HISS predicts that Ba$_{5}$Mg(110) surface in P4/mmm (thickness t = 9.2 Å) has a work function of 2.38 eV.

DFT-r2SCAN predicts that Ta on the Sn site in fluorite-type PtSn$_{2}$ in Fm$\bar{3}$m (site fraction 1/16) has a lattice constant a of 6.463 angstrom, an average distance from the impurity site to the 4 nearest atoms of 2.639 angstrom and a ΔV$_{atom}$/V$_{atom}$ of -0.815 %.

DFT-HSE06 predicts that TiRuRhZn(110) surface in P4mm (thickness t = 8.6 Å) (remark: doubtful: it includes the strain energy of another functional's geometry) has an E$_{surf}$ of 2.31 J/m^2.

r2SCAN+SOC gives Zr$_{2}$GaN(11$\bar{2}$0) surface in R3m (thickness t = 4.8 Å) (remark: doubtful: it includes the strain energy of another functional's geometry) an E$_{surf}$ of 1.79 J/m^2.

DFT-PBEsol predicts that Pb on the vanadium site in B2 VRu in Pm$\bar{3}$m (site fraction 1/16) has a substitution energy of 1.91 eV.

PET-OMAD-S (machine-learned potential) gives Cu$_{2}$HgSiTeS$_{3}$ in Cm an enthalpy of formation of -0.33 eV per atom.

DFT-HSE06 predicts that MnGaB in Cmmm has a N(E) within ~0.2 eV of E$_{F}$ of 0.092 states/eV per atom.

DFT-r2SCAN predicts that Ga on the In site in In$_{2}$AsBi in I$\bar{4}$2d (site fraction 1/16) has a lattice constant a of 6.488 angstrom, a lattice parameter c of 12.48 angstrom, an average distance from the impurity site to the 4 nearest atoms of 2.646 angstrom and a ΔV$_{atom}$/V$_{atom}$ of -1.228 %.

DFT-PBEsol gives Zr$_{2}$Rh$_{2}$Ag(100) surface in P4/mbm (thickness t = 7.5 Å) a calculated band gap E$_{g}$ of 0.00 eV.

DFT (LDA) gives Sr$_{3}$BeN$_{2}$O in P4/mmm an electron effective mass of 0.29 m_e.

DFT-r2SCAN predicts that neutral B in an interstitial position in TaCuGe$_{2}$ in P4/nmm (32-atom supercell, referenced to the pure elements) has an energy of formation of 2.32 eV.

DFT-PBEsol gives Te on the Bi site in CaCuBi in P6$_{3}$mc (site fraction 1/8) a N(E) within ~0.4 eV of E$_{F}$ of 0.281 states/eV per atom.

DFT-HSE06 predicts that Ga on the Si site (8-fold site) in LaRh$_{6}$Si$_{4}$ in P$\bar{6}$m2 (site fraction 1/12) has a substitution energy of 0.74 eV.

MACE-MPA-0 (machine-learned potential) gives Cs$_{2}$LiAgBr$_{3}$Cl in P4mm an enthalpy of formation of -1.56 eV per atom.

EAM (force field) predicts that AuAg$_{8}$(100) surface in I4/mmm (thickness t = 17.2 Å) has an E$_{surf}$ of 1.05 J/m^2.

DFT-PBEsol gives Zn on the Ga site in CoGaSn in F$\bar{4}$3m (site fraction 1/8) a N(E) within ~0.4 eV of E$_{F}$ of 0.701 states/eV per atom.